First-principles data

We ran DFT (PBEsol) on the band of the scissor of SiH2 bonded to two Ge (one mode per cell) at the reacting site after the step SiH2(g) → SiH2* (at neighbouring atoms of two dimers in one row (bare Ge and bare Ge)) on clean (2 × 1) Si(001) surface (slab model with a cell area of 2.4 nm²) (remark: not checked against measurements; the product may have lower forms) and found that its IR intensity per cell with the field normal to the surface is 44 km/mol.
When B2 PdAl (Pm-3m) (r2SCAN structure) is calculated with DFT (r2SCAN), the product of bulk resistivity and electron mean free path, ρ₀λ, for constant mean free path is 8.11 ×10⁻¹⁶ Ω m².
When an In atom (neighbours O at 1.99, 2.06, 2.10 and 2.24 Å; nearest metal Ga at 3.15 Å; 2.25 Å from the defect) at an O vacancy (charge +1; the missing O was bonded to 1 In, 1 Ga and 1 Zn; nearest metals Ga at 1.8 Å, In at 2.3 Å, Zn at 2.6 Å, Ga at 3.4 Å and Zn at 3.5 Å) in amorphous In-Ga-Zn oxide (In:Ga:Zn = 2:1:1) is calculated with HSE06 on r2SCAN geometries (remark: a learned potential made the glass; it may ionize in a larger cell; this form is never the stable one in HSE06), the s-like net spin within the atom's PAW radius is 0.019 electrons, the atomic p spin population (PAW sphere) is 0.015 electrons and the l = 2 spin population in the atom's PAW augmentation sphere is 0.007 electrons.
We ran DFT (r2SCAN) on the Ia-3 phase of In₂O₃ with scandium incorporated at 3.12% of its indium sites (9.5×10²⁰ dopants per cm³) (periodic array of neutral dopants, site beside 6 O, at the undoped r2SCAN lattice, a competing form, moved to the site beside 6 O, site symmetry -3) (remark: not checked against measurements) and found that its energy relative to the preferred form with site symmetry 2 is 0.05 eV, its interatomic distance from Sc averaged over its first nearest neighbors (1NN) is 2.143 Å and its magnitude of the Sc off-centring from the lattice site is 0.00 Å.
We ran HSE06 + transition-state theory with r2SCAN prefactors on oxygen vacancy, low-density amorphous InGaZnO₄, 5.24 g/cc (mean value over samples) (remark: a learned potential made the glass; not checked against measurements) and found that its log10 of the defect diffusion coefficient in cm²/s for charge state +2 at 100 °C is -23.6, its log10 of the defect diffusion coefficient in cm²/s for charge state +2 at 200 °C is -18.8, its log10 of the defect diffusion coefficient in cm²/s for charge state +2 at 300 °C is -15.7 and its log10 of the defect diffusion coefficient in cm²/s for charge state +2 at 400 °C is -13.5.
When the aqueous half-reaction [WO2(OH)(H2O)3]⁺ + e⁻ ⇌ [WO(OH)3(H2O)2] is calculated with r2SCAN-D4/SMD//B3LYP-D4 with no outer waters and a literature proton hydration energy (remark: the same calculation in ωB97M-V/SMD missed its lab check; the method's mean absolute error on like measurements is 0.26 V), the standard reduction potential vs. SHE is -0.53 V.
When the reaction Ru(C6H6)(chd)* → Ru(cyclo[CH2CHCHCHCHCH])(C6H6)* + H* on Ru(0001) precovered with 7.5 H per nm² (1.59 nm² cell, chd: 1,3-cyclohexadiene) is calculated with harmonic transition-state theory on RPBE//rev-vdW-DF2 (remark: any barrier to entering the layer is left out; may be too fast, as any rise to the separated fragments isn't counted), the decadic logarithm of the reactive sticking coefficient at 300 °C in the absence of blocking by the layer is -14.9.
We ran CCSD(T)//ωB97X-D3(BJ) on the BClBr + Br⁻ channel of DEA to gaseous BClBr₂ (remark: not checked against measurements) and found that its E_th (thermochemical, 0 K) is 0.95 eV.
When the gas-phase ion-pair formation e⁻ + TeCl(NEtMe) → TeCl⁻ + NEtMe⁺ (rearranged) + e⁻ is calculated with CCSD(T)//ωB97X-D3(BJ) (remark: not checked against measurements), the E_th (thermochemical, 0 K) is 4.92 eV.
When the reaction O(g) → O(surface) on initially clean Rh(100) after adsorption of 27.9 O atoms per nm² (in-plane supercell area: 1.15 nm2) is calculated with r2SCAN+rVV10 (remark: this method missed its lab check; a rebuilt layer, which a real surface needn't reach; its electronic state is in doubt), the mean energy of reaction for building up this coverage from zero is -4.43 eV.
When Sb on Al's site in alpha-Al2O3 (R-3c) (net spin 1 μB at charge -3 and 0 μB at charge -4, in a metastable form at charge -3) is calculated with HISS (remark: one charge is never the lowest (negative U); an unsure charge correction), the mass-weighted lattice relaxation ΔQ between the -3 and -4 charge states is 3.55 amu^½ Å and the maximum ionic displacement between the -3 and -4 charge states is 0.30 Å.
When the gas-phase reaction Ir(allyl)(C2H4)2 → Ir(C2H4)2 + allyl is calculated with PBE0-D3(BJ) (remark: not checked against measurements), the bond dissociation enthalpy (BDE) at 298 K is 262.2 kJ/mol and the entropy change of the reaction at 298 K and 1 bar is 191 J/(mol K).
When an oxygen–vacancy defect pair (O_As–V_Ga) in zinc-blende gallium monoarsenide (minimum-energy configuration at every charge state) is calculated with DFT (r2SCAN), the relaxation volume for q = -2, E_F at the VBM is -31.1 Å^3, the relaxation volume ΔV_rel of the -2 charge state, Fermi energy at the conduction band edge is -66.6 Å^3, the ∂E^f/∂ε_biax, (001) plane, tensile ε > 0, q = -2, E_F = VBM is 161 meV/%, the rate of change of the formation energy with uniaxial-stress tensile strain along [110], q = -2, Fermi energy at the valence band edge, lowest value over orientations is 51 meV/% and the strain coefficient of the formation energy (tension positive) for uniaxial loading along [110] with free lateral relaxation, most positive over orientations, charge -2, Fermi level at E_V is 107 meV/%.
We ran HSE06 on r2SCAN geometries on an O atom (bonded to 3 Ga; 2.55 Å from the defect) at an O vacancy holding two H (charge 0; as two H on metals; the missing O was bonded to 1 In and 2 Ga; nearest metals Ga at 1.9 Å, In at 2.4 Å, In at 3.1 Å, Ga at 3.3 Å and Ga at 3.4 Å) in amorphous In-Ga oxide (In:Ga = 1:2) (remark: such values missed their lab check; a learned potential made the glass; includes a lasting rearrangement of the glass) and found that its ¹⁷O quadrupolar coupling constant C_Q is 7.70 MHz.
When a Zn atom (bonded to 3 O; 3.24 Å from the defect) at interstitial H (charge +1; as a hydroxyl; nearest metals Ga at 2.4 Å, In at 2.6 Å, In at 2.7 Å, In at 2.8 Å and In at 3.1 Å) in amorphous InGaZnO_x (In/Ga/Zn molar ratio 2/1/3) is calculated with HSE06 on r2SCAN geometries (remark: such values missed their lab check; a learned potential made the glass), the nuclear quadrupole coupling constant C_Q of ⁶⁷Zn is 55.1 MHz.
We ran LAK + Boltzmann transport on Cl-covered bcc Mo(211) (4.1 Cl/nm², random deposition followed by annealing) (averaged over 2 configurations, surface cell area 146 Å²) (remark: the same calculation in r2SCAN missed its lab check; the samples are probably one ordered structure) and found that its diffusivity of surface scattering, 1 - p (0 if perfectly specular) is 0.652, its Δρ·d per surface, thick-film limit, averaged over current directions is 7.74 μΩ cm nm, its resistivity size-effect coefficient per surface, Δρ × t, thick-film limit, transport along [11̄1̄] is 7.12 μΩ cm nm and its resistivity size-effect coefficient per surface, Δρ × t, thick-film limit, transport along [011̄] is 8.35 μΩ cm nm.